{"compound": "bare θ-TaN(0001), ending in Ta", "system": "surface Ta atom (bonded to 3 N, and to Ru of the adsorbate; level with the adsorbate-free surface's top heavy atom; one of 3 alike) beside reacted RuO4 (split into Ru (on Ta) and 4 × O (on Ta)), coverage 1.12 × 10¹⁴ cm⁻²", "method": "r²SCAN+rVV10", "remark": "the surface is metastable, as it has a lower form; other products may be lower", "shortest bond length Ta-N [Å]": 2.23, "longest bond length Ta-N [Å]": 2.25, "bond length Ta-Ru (to the adsorbate) [Å]": 2.49}